First-principles data

We ran optB86b-vdW on a bilayer of H-MoSeTe (Te-Mo-Se from the bottom) on H-MoSeTe (Se-Mo-Te from the bottom) sliding from AbA BcB to AbA CaC stacking (bottom-up stacking notation, uppercase anions) (remark: the same calculation in r2SCAN+rVV10 missed its lab check; sensitive to the choice of valence shells) and found that its shear DW width (FK model) is 3.76 nm.